First-principles data

[rev-vdW-DF2] NH2 adlayer on the Al-terminated Al3Ti(110) surface, 1.4 nm² of surface per periodic cell (remark: the surface itself rearranges; at best metastable in rev-vdW-DF2; may be far too high, as forms that rebuild the surface were set aside): Φ at 14.3 adsorbates per nm² = 2.29 eV